Simulation summary

1. CaZn3Ga in I4mm, #107: HSE06 (remark: doubtful: it includes the strain energy of another functional's geometry) E_f -0.27 eV atom⁻¹
2. SrMn2As2 in P-3m1, #164, fixed SrMn2P2 cell: HISS (remark: doubtful: it relaxed to a cell whose proportions differ from the given one's by over 8%) frequency of the lowest Γ-point optical mode (negative values denote imaginary frequencies) 101.8 cm⁻¹
3. TaAuAl in P-62m: SevenNet-0 (machine-learned potential) E_f -0.24 eV atom⁻¹
4. W3IrPt2 in P4/mmm, #123, fixed Nb3IrPt2 cell: OFR2 density of states within about 0.2 eV of the Fermi energy 0.723 states/eV per atom
5. CdInPSe in R3m, #160, under uniaxial strain of -3% in the [0001] direction: PBEsol on HSE06 bands + spin-orbit coupling directionally averaged electron mobility at 300 K 1859 cm2/V·s, electron mobility parallel to the applied stress at 300 K 1600 cm2/V·s, electron mobility μ_e at 300 K averaged over directions normal to the stress axis 1989 cm2/V·s, 300 K hole mobility μ_p, avg. over crystal directions 130.2 cm2/V·s, hole mobility parallel to the applied stress at 300 K 275.9 cm2/V·s, μ_p (⊥ stress, avg., 300 K) 57.30 cm2/V·s
6. Hf2Cr3Mn in R-3m, #166, under uniaxial strain of +2.4% in the [11-20] direction: HSE06 frequency of the lowest Γ-point optical mode (negative values denote imaginary frequencies) 156.6 cm⁻¹
7. WC-type ZrTe, (10-10)-plane biaxial strain: +2.4%, cell clamped out of plane: HSE06 strain energy 21.13 meV atom⁻¹, mean in-plane normal stress in the tension-positive convention 5.644 GPa
8. BiTeS in P1, #1: r²SCAN maximum phonon frequency at Γ (simulation cell) 329.5 cm⁻¹
9. Y3RuZn2 in P4/mmm, #123: HSE06 frequency of the lowest Γ-point optical mode (negative values denote imaginary frequencies) 77.81 cm⁻¹
10. Na2CdSnSeS3 in P1, #1: r²SCAN atomic volume 27.6 Å³/atom
11. LiLuSeTe in P3m1, #156: PBEsol reciprocal of the direction-averaged inverse hole effective mass 0.307 m0, arithmetic mean of the Voigt and Reuss shear moduli 11.27 GPa, VRH Young's modulus 30.79 GPa, C11 75.72 GPa, C12 25.30 GPa
12. LaPd4Al3 in R-3m, #166: r²SCAN (remark: without LO-TO splitting) highest optical phonon frequency at Γ 329 cm⁻¹
13. hexagonal close-packed Al, uniaxially strained by +1.6% along [0001], zero transverse strain: vdW-DF3-opt1 density of states within about 0.2 eV of the Fermi energy 0.415 states/eV per atom, mean Fermi speed 15.46 10⁵ m/s, longitudinal stress in uniaxial tension (+) or compression (−) 1.338 GPa
14. Ta3VW4 in P4/mmm, #123: PBEsol (remark: without LO-TO splitting) highest optical phonon frequency at Γ 300 cm⁻¹
15. Sr2RuAgSi2 in P-4m2, #115: PBEsol resistivity–mean free path product in the basal plane 21.00 10⁻¹⁶ Ω m², out-of-plane (c-axis) ρλ product 25.86 10⁻¹⁶ Ω m², Poisson's ratio (Voigt–Reuss–Hill average) 0.156, aggregate compressional wave velocity V_P 3.432 km/s, isotropic aggregate V_S 2.192 km/s, θ_D from the mean sound velocity 250.5 K
16. half-Heusler TiRhBi: HSE06 calculated minimum direct band gap 2.006 eV, reciprocal of the direction-averaged inverse hole effective mass 0.537 m0
17. Zn3Al in Pm-3m, #221: HSE06 E_f 0.04 eV atom⁻¹
18. Pb2SeTe in Pmmn, #59: PBEsol E_f -0.44 eV atom⁻¹
19. LaSc2In2Ga in I4/mmm, #139: PBEsol aggregate compressional wave velocity V_P 4.070 km/s, isotropic aggregate V_S 2.117 km/s, θ_D from the mean sound velocity 248.2 K
20. MgPb2Ge2S5 in R3m, #160: GW (G₀W₀@PBEsol) calculated minimum direct band gap 0.637 eV
21. CaSc2SnO6 in R3, #146, fixed CaY2SnO6 cell: PBEsol static dielectric constant ε_0 24.2
22. LaAgCdSb2 in P3m1, #156: PET-OMAD-S (machine-learned potential) (remark: doubtful: the cell is unstable against strain in DFT) C11 89.14 GPa, C12 47.23 GPa, C13 36.19 GPa, C33 76.61 GPa, C44 -7.11 GPa
23. BaSr2CaSe4 in Cmmm, -0.75% biaxial strain in the (010) plane: r²SCAN atomic volume 30.6 Å³/atom
24. AlB2N3 in P63mc, #186, pressurized to 8 GPa: HSE06+BSE E_b (lowest direct exciton) 0.395 eV, optical gap (lowest bright exciton) 6.262 eV, n at 589 nm including e–h interaction 2.175